When (dimethylamino)trimethylsilane adsorbed on a-SiO2 (F coverage: 4.1 nm⁻²) (slab cell with a surface area of 1.45 nm²) is calculated with transition-state theory on rev-vdW-DF2//r2SCAN+rVV10 (remark: not checked against measurements; one patch of a glass that a learned potential made; the slab has a lower form), the log10 of the rate constant of molecular desorption in s⁻¹ (150 °C) is 12.3.